Calculated properties

compound & symmetry & system & method & remark & result \\
\hline
Re(0001) with 1.0 Cl/nm² on the terrace & - & etch step *ReCl2 + *Cl → ReCl3(g) (the Re is an adatom, and takes Cl from the terrace), 1.05 nm² cell & r2SCAN+rVV10 & not checked against measurements & ΔE_rxn before desorption of the products 1.05 eV \\
free-standing (011) slab of nonpolar orthorhombic (Pbcn) ZrO₂ with 8 cation layers & - & indexed on a 5.0 × 5.6 × 5.2 Å cell, bare & r2SCAN on r2SCAN+rVV10 geometries & not checked against measurements & ΔE_bulk of the parent phase relative to the m-phase (P21/c) 125.9 meV per cation \\
amorphous indium gallium zinc oxide with an atomic ratio of In:Ga:Zn = 1:3:2 & - & Ga atom (bonded to 4 O; 3.47 Å from the defect) at an O vacancy holding two H (charge 0; as two H on metals; the missing O was bonded to 2 In, 1 Ga and 1 Zn; nearest metals In at 1.6 Å, Ga at 1.8 Å, Zn at 2.7 Å, In at 3.3 Å and Ga at 3.8 Å) & LAK on r2SCAN geometries & such values missed their lab check; a learned potential made the glass; the structure isn't a minimum in HSE06; includes a lasting rearrangement of the glass; the sign means little, as η is near 1 & C_Q(⁷¹Ga) -11.2 MHz \\
Ca₂Au₂Pb & P4/mbm & r2SCAN structure & PBEsol + Boltzmann transport with a constant mean free path & the same calculation in r2SCAN missed its lab check; the mean Hall coefficient's sign depends on the scattering that is assumed & ordinary RH at 295 K (H ∥ a, low-field limit, negative if electron-like) -0.805 ×10⁻¹⁰ m³/C; RH (ordinary, B → 0, B ∥ c, T = 295 K, negative if electron-like) 2.39 ×10⁻¹⁰ m³/C; low-field ordinary Hall constant at 295 K, averaged over field directions (positive if hole-like) 0.260 ×10⁻¹⁰ m³/C \\
gas-phase dissociative electron attachment e⁻ + BMe2(NEtMe) → BMe2⁻ + NEtMe & - & - & PBE0-D3(BJ)//ωB97X-D3(BJ) & not checked against measurements & reaction threshold energy from thermochemistry at 0 K 5.17 eV \\
amorphous Si₃₆O₇₅H₆ cell representing SiO₂ with one OH per six silicon atoms & - & one HCl molecule & r2SCAN on r2SCAN+rVV10 geometries & not checked against measurements; the glass is a bond-switching model & solution energy E_sol at the lowest-energy site (gas-phase reference, negative = bound, median over 5 simulation cells) -0.23 eV \\
the reaction Al(CH3)3Br* → Al(CH3)3* + Br* on Al-terminated Al3Ti(110) & - & - & optB88-vdW//rev-vdW-DF2 & this method puts whole depositions too far uphill & energy of reaction with all species adsorbed separately -0.16 eV \\
Mn at the (10-11)[1-210] symmetric tilt grain boundary in hcp Ru & - & substituting for Ru, 1.52 solute atoms per nm² & PBEsol + Landauer transport & the same calculation in r2SCAN missed its lab check on pure metals' clean boundaries; the functionals differ widely on the added resistance; what a magnetic solute adds depends strongly on the functional; the functionals differ on the solute's moment; may not be converged & increase in resistance-area product over the clean boundary 0.024 fΩ m²; AR 0.307 fΩ m²; R̄ 33.2 %; G/A (Landauer) 1.079 ×10¹⁵ S/m² \\
amorphous indium gallium zinc oxide with an atomic ratio of In:Ga:Zn = 2:3:1 & - & Ga atom (neighbours O at 1.85, 1.88 and 1.91 Å; nearest metal Ga at 3.00 Å; 2.28 Å from the defect) with the most spin in its sphere at an O vacancy holding one H (charge 0; as H on metal; the missing O was bonded to 1 In, 1 Ga and 1 Zn; nearest metals In at 1.9 Å, Zn at 2.1 Å, Ga at 2.3 Å, In at 3.3 Å and In at 3.4 Å) & r2SCAN & not checked against measurements; a learned potential made the glass; it may ionize in a larger cell; this method's Ga and In couplings were 30 to 70% too small in two measured radicals; the isotropic part lacks core polarization; this form is never the stable one in HSE06 & isotropic component of the ⁶⁹Ga hyperfine coupling tensor 3378 MHz; ⁶⁹Ga principal hyperfine coupling (smallest in magnitude) 3298 MHz; principal ⁶⁹Ga HFCC (middle in magnitude) 3299 MHz; principal ⁶⁹Ga hyperfine coupling constant of largest magnitude 3537 MHz \\
Rh(CH3C(O)CHC(CH2)O)(acac)2 adsorbed on Rh(111) precovered with 15.9 Si per nm² & - & 1.57 nm² cell, acac: acetylacetonate & rev-vdW-DF2 & - & maximum Rh-C bond length within the adsorbate 2.08 Å \\
gas-phase reaction Ni(allyl)Cp + AlH(CH₃)₂ → NiHCp + Al(CH₂CHCH₂)(CH₃)₂ & - & - & collision-limit rate theory on CCSD(T)//ωB97X-D3(BJ) & not checked against measurements; no saddle was found, and the real rate may be far lower; a large T1 diagnostic; needs a change of spin, so may be far slower & upper limit on log10 of the high-pressure limiting rate coefficient in cm³ molecule⁻¹ s⁻¹ for the triplet channel at 100 °C -28.9; upper limit on log10 of the high-pressure limiting rate coefficient in cm³ molecule⁻¹ s⁻¹ for the triplet channel at 200 °C -24.3; upper limit on log10 of the high-pressure limiting rate coefficient in cm³ molecule⁻¹ s⁻¹ for the triplet channel at 300 °C -21.3; upper limit on log10 of the high-pressure limiting rate coefficient in cm³ molecule⁻¹ s⁻¹ for the triplet channel at 400 °C -19.2 \\
amorphous In-Ga-Zn oxide (In:Ga:Zn = 5:1:6) & - & In atom (bonded to 5 O; to 6 O without the defect; 3.68 Å from the defect) at an O vacancy (charge +2; the missing O was bonded to 1 In, 1 Ga and 1 Zn; nearest metals Zn at 2.4 Å, Ga at 2.7 Å, In at 2.8 Å, Zn at 3.2 Å and Zn at 3.3 Å) & r2SCAN & not checked against measurements; a learned potential made the glass; without the cell's charged background, about 0.2 eV higher per unit of positive charge; with the core hole its sign may differ & In 1s XPS binding energy shift (initial-state approximation) referenced to the mean of all In sites in the defect-free film 0.08 eV; change in the atom's initial-state In 1s binding energy on introducing the defect -0.24 eV \\
7.6×10²⁰ cm⁻³ N-doped SiC (polytype 3C, F-43m, C-site dopant fraction 1.56%) & - & periodic array of neutral dopants, at the undoped r2SCAN lattice, no spin-orbit coupling & LAK on r2SCAN geometries & not checked against measurements & change in energy on doping of the lowest level arising from the conduction band edge splitting -0.145 eV; unfolded spectral weight of the lowest component of the split conduction band minimum 33 %; dopant-induced shift of the second-lowest CBM sublevel -0.017 eV; spectral weight of the second-lowest sublevel of the split CBM 67 % \\
4H-silicon carbide & - & Ag in an interstitial position (Agᵢ), net spin 0 μB at charge +1 and 1 μB at charge 0 & HISS & one charge is never the lowest (negative U); one vibration describes it poorly; from an extrapolated curve; such barriers missed their lab check, and real ones can be far lower & ΔEb for electron capture, q = +1 (classical, from potential energy curves along the configuration coordinate) 0.23 eV; Eb (Marcus), electron capture, q = +1 0.04 eV; non-radiative hole-capture barrier by Marcus theory, starting from charge state 0 0.44 eV \\
amorphous SiO2 with 4.1 OH per nm² & - & (cyclopentadienyl)indium adsorbed, 1.45 nm² cell, gas at 10 Pa & transition-state theory on HSE06-D3(BJ)//r2SCAN+rVV10 & not checked against measurements; one patch of a glass that a learned potential made; the reference surface relaxed to a lower form; the slab has a lower form & log₁₀ of the equilibrium fractional surface coverage of the undissociated molecule at 250 °C, reactions excluded -3.8 \\
rearranged form of fluorinated β-Ga2O3(010), with terminal F and bridging F, after replacing 2.9 O per nm² by 2 F each & - & removal of one surface atom as GaF3(g), 1.37 nm² cell & r2SCAN+rVV10 & not checked against measurements; a rebuilt layer, which a real surface needn't reach; an upper bound & lowest-energy removal cost among the sites examined, any ligands taken off the surface 4.06 eV \\